Calculated properties

Compound & Space group & Theory & Result \\
\hline
hexagonal AgGd3SiS7 & P63, #173 & r²SCAN & average Bader charge of Ag 0.24 e; average Bader charge of Gd 1.96 e; average Bader charge of Si 2.71 e; average Bader charge of S -1.26 e \\
Cs5Au2Br & Cmcm & r²SCAN & average Bader charge of Cs 0.57 e; average Bader charge of Au -0.99 e; average Bader charge of Br -0.89 e \\
monoclinic AuBiO2 & P21/m, #11 & r²SCAN & average Bader charge of Bi 1.92 e; average Bader charge of Au 0.37 e; average Bader charge of O -1.15 e \\
orthorhombic MoTbB4 & Pbam, #55 & r²SCAN & average Bader charge of Tb 1.66 e; average Bader charge of Mo 0.75 e; average Bader charge of B -0.60 e \\
monoclinic Mo4CuGd2KO16 & C2/c, #15 & r²SCAN & average Bader charge of K 0.90 e; average Bader charge of Gd 2.27 e; average Bader charge of Cu 0.98 e; average Bader charge of Mo 2.73 e; average Bader charge of O -1.08 e \\
tetragonal lead dioxide & I41/amd, #141 & r²SCAN & average Bader charge of Pb 2.19 e; average Bader charge of O -1.09 e \\
orthorhombic Mo3W4Ta & Pmmm, #47 & r²SCAN & average Bader charge of Ta 0.74 e; average Bader charge of W -0.23 e; average Bader charge of Mo 0.06 e \\
monoclinic C2H5NaO6P2Zn & P21/c, #14 & r²SCAN+rVV10 & average Bader charge of Na 0.90 e; average Bader charge of Zn 1.38 e; average Bader charge of H 0.18 e; average Bader charge of C -0.68 e; average Bader charge of P 3.66 e; average Bader charge of O -1.52 e \\
orthorhombic AuBaSF & Cmme, #67 & r²SCAN & average Bader charge of Ba 1.62 e; average Bader charge of Au 0.05 e; average Bader charge of S -0.81 e; average Bader charge of F -0.86 e \\
orthorhombic AlCu2CaSi & Imm2, #44 & r²SCAN & average Bader charge of Ca 1.38 e; average Bader charge of Cu -0.74 e; average Bader charge of Al 1.47 e; average Bader charge of Si -1.37 e \\
orthorhombic cesium pertechnetate & Pnma, #62 & r²SCAN & average Bader charge of Cs 0.93 e; average Bader charge of Tc 2.59 e; average Bader charge of O -0.88 e \\
tetragonal InAg2Mg & P4/mmm, #123 & r²SCAN & average Bader charge of Mg 1.58 e; average Bader charge of Ag -0.85 e; average Bader charge of In 0.12 e \\
CaPd2PtB & P4/mmm & r²SCAN & average Bader charge of Ca 1.42 e; average Bader charge of Pd -0.35 e; average Bader charge of Pt -0.80 e; average Bader charge of B 0.08 e \\
orthorhombic Ni3Nb2S8 & Pbam, #55 & r²SCAN & average Bader charge of Ni 0.52 e; average Bader charge of Nb 1.85 e; average Bader charge of S -0.66 e \\
C9H13NO4 & Cc & r²SCAN+rVV10 & average Bader charge of C 0.32 e; average Bader charge of H 0.25 e; average Bader charge of O -1.26 e; average Bader charge of N -1.17 e \\
monoclinic AgWP2O8 & C2/m, #12 & r²SCAN+U & average Bader charge of Ag 0.76 e; average Bader charge of W 3.03 e; average Bader charge of P 3.89 e; average Bader charge of O -1.45 e \\
tetragonal Au2RaF8 & I-4, #82 & r²SCAN & average Bader charge of Ra 1.82 e; average Bader charge of Au 1.54 e; average Bader charge of F -0.61 e \\
monoclinic Sn4Pt2Y3 & C2/m, #12 & r²SCAN & average Bader charge of Y 1.73 e; average Bader charge of Pt -1.67 e; average Bader charge of Sn -0.46 e \\
tetragonal CuPd6Co & P4/mmm, #123 & r²SCAN & average Bader charge of Co 0.62 e; average Bader charge of Pd -0.15 e; average Bader charge of Cu 0.30 e \\
C24H16O4 & C2 & r²SCAN+rVV10 & average Bader charge of C 0.15 e; average Bader charge of H 0.08 e; average Bader charge of O -1.19 e \\
monoclinic potassium tetrachloroaurate(III) & P21/c, #14 & r²SCAN+rVV10 & average Bader charge of K 0.87 e; average Bader charge of Au 0.83 e; average Bader charge of Cl -0.43 e \\
orthorhombic Pt3Ge2 & Cmcm, #63 & r²SCAN & average Bader charge of Pt -0.47 e; average Bader charge of Ge 0.71 e \\
orthorhombic FeMg14SrO16 & Pmmm, #47 & r²SCAN+U & average Bader charge of Sr 1.47 e; average Bader charge of Mg 1.74 e; average Bader charge of Fe 1.38 e; average Bader charge of O -1.70 e \\
triclinic C30H24CoN4O8 & P-1, #2 & r²SCAN+rVV10 & average Bader charge of N -1.34 e; average Bader charge of H 0.21 e; average Bader charge of Co 1.43 e; average Bader charge of C 0.30 e; average Bader charge of O -1.26 e \\